First-principles data

formula  symmetry  system  theory  remark  electron band mass [m_e]  experimental value
CaZnAs  C2/m, no. 12  -  DFT-LDA  -  0.34  -
SrH₂PbO₂Br₂  Cm, no. 8  -  r2SCAN meta-GGA  -  0.58  -
ordered SrSnSe₁.₅S₀.₅  Cm, no. 8  -  r2SCAN meta-GGA  -  0.17  -
CuMoO4  Cmcm  -  PBEsol+U  doubtful  4.29  -
Ca₄HfPtO₈  P2/m, no. 10  -  DFT-LDA  -  1.27  -
ordered Cd₀.₂₅Zn₀.₇₅Te  Pmm2, no. 25  -  r2SCAN meta-GGA  -  0.11  -
Sr2CaO3  P-3m1  -  DFT (PBEsol)  -  0.52  -
LaBS₃  P2₁/m, no. 11  -  r2SCAN meta-GGA  -  0.94  -
Zn7S3Te4  Imm2  -  DFT (PBEsol)  -  0.11  -
MgZn2V2O8  C2/m  -  r2SCAN+D3(BJ)-ATM  doubtful  4.36  -
Te₂Se  P6₃mc, no. 186  -  r2SCAN+D4  -  0.12  -
Ca2HFBrCl  I212121  -  optB88-vdW  -  0.66  -
PbBi₂Po₄  R-3m, no. 166  atomically thin sheet, 1 layer  r2SCAN+rVV10  -  0.06  -
AgGa₂AsSeS  C222₁, no. 20  -  r2SCAN meta-GGA  -  0.09  -
SiC  Cmc2₁, no. 36  -  r2SCAN meta-GGA  doubtful  0.53  SiC (α, wurtzite, P63mc): electron mass = 0.6 m_e
ZrSSe  Pmn2₁, no. 31  atomically thin sheet, 3 layers  r2SCAN+D3(BJ)  -  0.71  -